Simulation summary

Crystal & Symmetry & Theory & Calculated band gap [eV] \\
\hline
MgTc2O8 & P-3m1 & hybrid DFT (HSE06) & 4.65 \\
Na₃Bi₂ScO₆ & C2/m, no. 12 & DFT (r2SCAN) & 2.15 \\
Ba4N2BrCl & R-3m & hybrid DFT (HSE06) & 1.90 \\
Ca3PdIn3Ge2 & P-62m & DFT (r2SCAN) & 0.00 \\
Cs₃Mg₂PaS₆ & C2/m, no. 12 & hybrid DFT (HSE06) & 3.35 \\
RhIrCu & P6₃mc, no. 186 & DFT (r2SCAN) & 0.00 \\
CoCl₂·2H₂O & C2/m, no. 12 & hybrid DFT (HSE06) & 4.58 \\
Ag2NiBr6 & P21/c & r2SCAN+U+rVV10 & 0.00 \\